DFT results

At the LDA+U level, CuNdPb in P63/mmc (remark: not the ground state) shows a magnetic moment of 1.03 μ_B/atom.
At the r2SCAN+rVV10 level, CdMoF6 in R-3 (+1.6% biaxial strain in the (0001) plane) shows a magnetic moment of 0.25 μ_B/atom.
At the LDA level, a two-dimensional crystal of Cl3Ti shows a magnetic moment of 0.25 μ_B/atom.
According to AM05, FeMnNbSc in P42/mmc (+4.5% biaxial strain in the (001) plane, other dimensions held) has a magnetic moment of 0.17 μ_B/atom.
According to PBEsol, Co3CrS6 in R-3 has a magnetic moment of 0.07 μ_B/atom.
At the PBEsol level, Ni6PdPt in Fm-3m shows a magnetic moment of 0.59 μ_B/atom.
According to PBEsol+SOC, Mn2Se6Ti in P-3m1 has a magnetic moment of 0.64 μ_B/atom.
At the PBEsol level, CoFe3VZr in R3m (remark: doubtful) shows a magnetic moment of 0.00 μ_B/atom.